crystal & symmetry & theory & result \\
\hline
rutile VO$_{2}$ & P4$_{2}$/mnm, no. 136 & r2SCAN+U+rVV10 fit to orders, mean field & T$_{C}$^MFA (total-energy mapping) 96 K \\
AuCN & P6mm & DFT-r2SCAN & formation energy from the elements 0.36 eV per atom \\
Y(CN$_{2}$)I & P2$_{1}$/m, no. 11 & r2SCAN+rVV10 & density ρ 4.44 g/cm3; energy relative to competing phases 75 meV/atom; cohesive energy (E$_{coh}$) 5.69 eV per atom \\
TlCu$_{3}$S$_{2}$ & P$\bar{3}$m1, no. 164 & DFT-HSE06 & calculated bandgap 1.93 eV \\